Simulation summary

According to RPBE on r2SCAN geometries, W migration by the vacancy mechanism in Mo3Al (Pm-3n) (on Mo's site, paired with a vacancy of Mo) (remark: the same calculation in r2SCAN missed its lab check) has an activation energy for diffusion with a frozen-in vacancy concentration of 3.26 eV.

At the rev-vdW-DF2 level, the band of the Al-O stretch of O bonded to Al, Ga and In (mixed with the In-O stretch of O bonded to Al, Ga and In; one mode per cell) at the reacting site before the step O-AlMe(OiPr)* + H2O → O-Al(OH)(OiPr)* + CH4 (earlier: AlMe2(OiPr) monomer binds at O-H and loses Me as CH4) on amorphous InGaZnO4 with 6.9 OH/nm² (computational cell 1.2 nm² in area) (remark: one small patch, and a learned potential made the glass) shows a mean bond distance of the stretching bonds of 1.799 Å.

At the r2SCAN+rVV10 level, a loss peak (mostly the O-H stretch of OH bonded to Hf and Si) in the infrared difference spectrum (after less before, reacting groups only, field normal to the surface, 20 cm-1 line width) of the step Hf-O-H* + GaMe3 → Hf-O-GaMe2* + CH4 (earlier: HfCl4 binds at O-H and loses Cl as HCl, then H2O replaces the grafted group's Cl with OH, releasing HCl (three times)) on α-cristobalite SiO2(101) with 4.9 single silanols per nm² (1.6 nm² cell) (remark: not checked against measurements; the product may have lower forms) shows an equivalent single-line IR intensity of the bleach (peak-height basis, per cell) of 14 km/mol.

According to r2SCAN, an O atom (bonded to 1 In and 3 Ga; to 3 Ga without the defect; 3.61 Å from the defect) at an O vacancy holding two H (charge +2; as one H on metal and a hydroxyl; the missing O was bonded to 2 In and 1 Ga; nearest metals Ga at 1.9 Å, In at 2.3 Å, In at 2.4 Å, In at 3.4 Å and Ga at 3.5 Å) in amorphous InGaO_x (In/Ga = 1/2) (remark: not checked against measurements; a learned potential made the glass; includes a lasting rearrangement of the glass; without the cell's charged background, about 0.2 eV higher per unit of positive charge; with the core hole its sign may differ) has an initial-state contribution to the O 1s binding energy shift from the average over O atoms in the defect-free film of 0.19 eV and an initial-state oxygen 1s core-electron binding energy minus that of the same atom without the defect of 0.18 eV.

According to RPBE//r2SCAN+rVV10, the removal of one surface atom as Nb(g) on Nb(110) surface carrying 4.3 adsorbed fluorine atoms per nm², with no termination before adsorption (periodic surface cell, 0.92 nm² in area) (remark: not checked against measurements; an upper bound) has a lowest-energy removal cost among the sites examined, any ligands taken off the surface of 7.12 eV.

According to r2SCAN+rVV10, a shorted capacitor of polar (Pca21) ZrO2 (111) between Ru(0001) electrodes (6 cation planes thick, hcp Ru strained to fit the film, abrupt single-domain model, polarization counted from cubic fluorite, with 1/2 O removed and 1/2 N added for each outermost cation at its top interface) (remark: not checked against measurements) has a difference in electron barrier height averaged over both contacts (upward minus downward polarisation) of -0.18 eV, an areal energy difference ΔE/A (polarised up minus polarised down) of -0.22 J m-2 and a V_TE at which both polarities are equally favorable in energy (first-order estimate) of 0.33 V.

At the r2SCAN+rVV10 level, ferroelectric orthorhombic HfO2 (space group Pca21) with 1.56% of the anion sites occupied by N and 1.56% by H (zero stress, Hf32O62NH supercell, homogeneous switching with the polar and spacer layers exchanging roles) (remark: another path to the same state is lower) shows a volume per cation at the transition state of 35.20 Å3 and a theoretical E_gap (at the transition state) of 4.3 eV.

At the r2SCAN level, the 12 non-hydroxyl O atoms (those within 4 Å of the defect) at interstitial H (charge -1; as a hydroxyl; nearest metals Ga at 2.4 Å, Zn at 2.5 Å, Zn at 3.1 Å, Ga at 3.1 Å and Zn at 3.2 Å) in amorphous GaZnO_x (Ga/Zn = 2/1) (remark: not checked against measurements; a learned potential made the glass; it may ionize in a larger cell; metals trap two of the electrons; without the cell's charged background, about 0.2 eV higher per unit of positive charge) shows an average initial-state O 1s core-level binding energy shift relative to the same atoms in the defect-free structure of -0.20 eV.

At the RPBE at r2SCAN's lattice level, S on As's site next to Zn on Ga's site in CuAu-I ordered InGaAs2 (P-4m2) (In and Ga in alternate (001) planes (the real alloy is mostly random), charge 0, Cs symmetry, atom: the defect's S, with 1 Ga, 1 Zn and 2 In as neighbours) shows an Einstein frequency along the stiffest axis (all other atoms fixed, 64-site supercell, single k-point) of 246 cm⁻¹.

According to HSE06 + one-dimensional multiphonon theory, the H–Si complex (H_{i}–Si_{C}) in 4H-silicon carbide (h configuration on the C sublattice, M(q = +1) = 0 μ_B, M(q = 0) = 1 μ_B, with the q = +1 state metastable) (remark: one charge is never the lowest (negative U); one vibration describes it poorly; from an extrapolated curve; near or past the s-wave limit, so it only shows fast capture; such values missed their lab check badly, and real capture can be far faster) has an electron trapping cross-section at 300 K, direct multiphonon mechanism, trap charge +1 before capture of 3.4e-13 cm², an electron trapping cross-section at 150 K, direct multiphonon mechanism, trap charge +1 before capture of 6.8e-13 cm², an electron trapping cross-section at 450 K, direct multiphonon mechanism, trap charge +1 before capture of 2.3e-13 cm², an electron capture coefficient C_n at 300 K by direct multiphonon capture, initial charge state +1 of 6.8e-06 cm³/s and an E_a of the electron capture cross section around 300 K, defect initially in charge state +1 of -0.02 eV.

According to DD-RSH-CAM, a K interstitial in HfZrO4 (HZO) (P2_1, No. 4) (alloy with ordered site occupancies) (remark: a lower state may be missing; the carriers may be the host's own; this method missed its lab check on levels) has a zero-phonon line energy E_ZPL for capture of a hole by the defect with charge 0 of 5.42 eV, a relaxation energy for hole capture in charge state 0 of 1.27 eV, a ⟨ħω⟩ (h⁺ capture, initial q = 0) of 60 meV, a Huang–Rhys factor (lower bound) for hole capture in the 0 charge state of 21.3, a classical hole capture barrier (q = 0) of 3.37 eV and an emission maximum assuming radiative hole capture by a center of charge 0 of 4.14 eV.

At the rev-vdW-DF2//r2SCAN+rVV10 level, the etch step (*Ge)GeF3 + Br(g) → *Ge• + GeBrF3(g) (Br• breaking the last Ge-Ge back bond; once the site has reacted with 2 F2) on Ge(110), with one F on each top Ge atom (1.36 nm² cell) (remark: r2SCAN+rVV10 missed its lab check on barriers; other bonds change too; semilocal DFT tends to lower or remove radicals' barriers) shows a reverse activation barrier relative to the adsorbed products of 2.16 eV and a largest cumulative energy rise from any state to a later one on the reaction and desorption pathway of 0.40 eV.

According to ωB97X-D3(BJ), the gas-phase protolysis PtF6 + CH3CH2OH → Pt(CH3CH2O)F5 + HF has a S(products) − S(reactants) at 298 K and 1 bar of -1.1 J/(mol K) and a ΔZPE of reaction of -14.2 kJ/mol.

According to r2SCAN on HSE06 geometries, the S–Pt complex (S_{Si}–Pt_{Si}) in diamond cubic silicon (charge -1, spin 1/2, about Cs symmetry, nucleus: S with 2 Si at 2.20 Å and 1 Pt at 2.40 Å, part of the defect, 2.4 Å from the atom with the most spin) (remark: this charge is never the stable one) has a quadrupole coupling constant (QCC) eQV_zz/h for sulfur-33 of 19.3 MHz and a Voronoi atomic spin population ρ of 0.017 electrons.

At the r2SCAN level, an In atom (bonded to 5 O at 2.06 to 2.46 Å) in amorphous In-Ga-Zn oxide (In:Ga:Zn = 3:2:1) (defect-free, quenched sample 8) (remark: such values missed their lab check, which had only other elements; a learned potential made the glass) shows a nuclear quadrupole interaction constant C_Q(¹¹⁵In) of -292 MHz and an electric field gradient asymmetry parameter of 0.81.

According to LAK on r2SCAN geometries, an In atom (bonded to 4 O; 3.71 Å from the defect) at an O vacancy (charge 0; the missing O was bonded to 4 In; nearest metals In at 1.7 Å, In at 2.4 Å, In at 2.5 Å, In at 2.8 Å and Zn at 3.7 Å) in amorphous InZnO_x (In/Zn = 2/1) (remark: such values missed their lab check, which had only other elements; a learned potential made the glass; includes a lasting rearrangement of the glass) has a nuclear quadrupole interaction constant C_Q(¹¹⁵In) of 358 MHz.

According to HSE06, Hf on Ga's site next to Li on Ga's site in beta-Ga2O3 (C2/m) (in its lowest form at each charge) (remark: the supercell may bias an open shell's anisotropy; not checked against measurements) has a hydrostatic strain-induced shift in formation energy for charge state q = +1 at ΔV/V = -1.5%, with E_F at the valence band maximum of 171 meV, a hydrostatic strain-induced shift in formation energy for charge state q = +1 at ΔV/V = +1.5%, with E_F at the valence band maximum of -175 meV, an E_form(ε_biax = -2%) − E_form(ε_biax = 0), (001) plane, q = +1, E_F = E_V of 332 meV, an E_form(ε_biax = +2%) − E_form(ε_biax = 0), (001) plane, q = +1, E_F = E_V of -311 meV, a ΔE_f (q = +1, E_F = E_VBM) at -1% strain under uniaxial stress along [100] of 57 meV and a ΔE_f (q = +1, E_F = E_VBM) at +1% strain under uniaxial stress along [100] of -56 meV.

According to r2SCAN on HSE06 geometries, vanadium (V, which isn't a vacancy) on Ti's site in tetragonal SrTiO3 (I4/mcm) (charge 0, spin 1/2, about C1 symmetry, nucleus: Ti with 6 O at 1.87 to 2.05 Å, 3.87 Å from the atom with the most spin, mean of 2 alike) (remark: not checked against measurements; some of the distortion may be the host's own) has a ⁴⁷Ti quadrupolar coupling constant of 3.79 MHz.

According to transition-state theory on PBEsol with r2SCAN+rVV10's prefactor, an isolated In adatom on Al(110) (remark: the same calculation in r2SCAN+rVV10 missed its lab check on barriers; the prefactor is assumed, and may be tenfold off) has a single-path rate of place exchange between adatom and surface atom at 25 °C of 820 s⁻¹, a single-path rate of place exchange between adatom and surface atom at 100 °C of 62000 s⁻¹, a single-path rate of place exchange between adatom and surface atom at 250 °C of 8.6e+06 s⁻¹ and a single-path rate of place exchange between adatom and surface atom at 400 °C of 1.3e+08 s⁻¹.

According to r2SCAN molecular dynamics, the recoil ejection of Ti from the surface of initially bare TiN(100), with N replaced by 2 O at 5.6 per nm² (kick along the outward normal to the Ti atom, which has 1 Ti-N and 4 Ti-O bonds to the surface and is outermost, 0.71 nm² cell at 0 K) (remark: not checked against measurements; the free atom's calculated spin isn't the real one's) has a threshold energy for recoil ejection of 14.4 eV and a ratio of threshold recoil energy to frozen-atom removal energy of 0.94.

According to HSE06-D3(BJ)//r2SCAN+rVV10, the etch step ClF3(g) → ClF2 (on 3 La) + F (on 3 La), with the surface's La-O, La-O, La-O and O-O formed, and La-O parted (ClF3 breaking its Cl-F bond) on bare hexagonal La2O3(0001) (1.20 nm² cell) has a theoretical gap between the highest occupied and lowest unoccupied levels of the thin slab before reaction, including surface states of 5.38 eV, a slab HOMO energy vs. vacuum before the reaction step of -6.45 eV and a vacuum-aligned LUMO level of the starting slab of -1.07 eV.

At the r2SCAN+rVV10 level, the etch step PF3(g) → F (on 1 Al) + PF2 (on 2 Al and 1 O) (PF3 breaking its P-F bond) on pristine (1-102) facet of α-Al2O3 (simulation box with 1.22 nm² in-plane area) (remark: the saddle covers only a later part of the step) shows a change in zero-point energy from the separated reactants to the transition state of 0.01 eV.

At the r2SCAN on HSE06 geometries level, interstitial Mo in wurtzite GaN (P63mc) (charge +3, spin 3/2, about Cs symmetry, nucleus: Ga with 4 N at 1.91 to 2.02 Å, 2.81 Å from the atom with the most spin) shows a Voronoi atomic spin population ρ of 0.007 electrons.

At the r2SCAN + one-dimensional multiphonon theory with HSE06 coupling level, a Ga dopant on a Zr site in monoclinic zirconium oxide (P2_1/c, No. 14) (spin magnetic moments of 2 and 1 μB in charge states +1 and 0, respectively, metastable in charge state 0) (remark: the same atoms are lower as another defect; the host also self-traps holes; from an extrapolated curve; such values missed their lab check badly, and real capture can be far faster) shows a σ_p (direct multiphonon, 300 K, q = 0) of 1.2e-17 cm².